Calculations on a neutral Ni monovacancy (next to 1 Co, 7 Cu and 4 Ni) in CoNi2Cu5 (Pm) (32-site supercell) with HSEsol yield a density of states within about 0.4 eV of the Fermi level of 0.256 states/eV per atom, a spin polarisation near the Fermi level of -16.06 %, a net spin moment of the cell of 13.74 μB and a largest spin moment on one atom of 2.218 μB. With DFT (PBEsol), we obtain for Pd2Pt7AuAg (Cm) a density of states within about 0.4 eV of the Fermi level of 1.299 states/eV per atom and an energy of mixing from Pd2Au8Ag and Pd2Pt8Ag in the C2/m structure of 25.33 meV/atom.